Calculated properties

Formula  Space group  Method  Pressure derivative of the highest zone-centre vibrational frequency [cm⁻¹ per GPa]  Grüneisen parameter γ of the highest Γ-point mode  Pressure coefficient of the highest-frequency Raman mode [cm⁻¹ per GPa]  Lowest mode Grüneisen parameter among Γ-point phonons above 50 cm⁻¹  Bulk modulus B under hydrostatic conditions [GPa]  ω_max(Γ) without LO-TO splitting [cm^-1]
hexagonal BeSrGe  P63/mmc  DFT (PBEsol)  10.43  1.50  10.43  0.59  57  396
tetragonal AlCuSi2As4  I-4  r2SCAN meta-GGA  5.37  1.09  5.37  -1.15  82  408
tetragonal Ni5Si2B  I4/mcm  r2SCAN meta-GGA  3.06  1.23  4.53  0.82  217  541
rhombohedral Pt3MnO8  R-3m  r2SCAN meta-GGA  1.77  0.30  3.89  -0.21  103  609
hexagonal BeCaGe  P63/mmc  DFT (PBEsol)  9.13  1.20  9.13  0.40  61  465
orthorhombic BeIr2Ru2Si2  Pnma  r2SCAN meta-GGA  3.17  1.90  3.07  1.12  266  444
orthorhombic BeIr3RuSi2  Pnma  r2SCAN meta-GGA  2.84  1.75  2.98  1.37  278  451
ReAlGe  P4/nmm  r2SCAN meta-GGA  2.79  1.36  2.79  1.31  205  422